First-principles data

Cu2CdSnTe3S (Cm), temperature: 300, mass of: Te, mass: 32.1
functional: Boltzmann equation in r²SCAN+rVV10, with Te's mass set to 32.1
r2SCAN Boltzmann-transport lattice thermal conductivity κ_lat at 300 K, averaged over x, y and z, with the mass of one element artificially changed: 5.44 W/m·K
lattice thermal conductivity along the most conductive direction at 300 K (BTE, r2SCAN, atomic mass of one element changed): 5.95 W/m·K
lattice thermal conductivity along the least conductive direction at 300 K (BTE, r2SCAN, one element's atomic mass modified): 4.80 W/m·K
ratio of κph along the most conductive direction to that along the least conductive at 300 K with one element assigned a different mass (Boltzmann transport, r²SCAN meta-GGA): 1.24
r2SCAN BTE isotope-pure κph at T = 300 K, averaged over directions, with one element assigned a different mass: 5.53 W/m·K
mean phonon Γ/ω at 300 K (r2SCAN BTE, atomic mass of one species altered): 1.70 %

tetragonal AlMg2CuTe4 (I-42m), temperature: 300, mass of: Te, mass: 79.0
functional: Boltzmann equation in r²SCAN, with Te's mass set to 79
r2SCAN Boltzmann-transport lattice thermal conductivity κ_lat at 300 K, averaged over x, y and z, with the mass of one element artificially changed: 6.57 W/m·K
lattice thermal conductivity along the most conductive direction at 300 K (BTE, r2SCAN, atomic mass of one element changed): 6.76 W/m·K
lattice thermal conductivity along the least conductive direction at 300 K (BTE, r2SCAN, one element's atomic mass modified): 6.21 W/m·K
ratio of κph along the most conductive direction to that along the least conductive at 300 K with one element assigned a different mass (Boltzmann transport, r²SCAN meta-GGA): 1.09
r2SCAN BTE isotope-pure κph at T = 300 K, averaged over directions, with one element assigned a different mass: 6.70 W/m·K
mean phonon Γ/ω at 300 K (r2SCAN BTE, atomic mass of one species altered): 1.35 %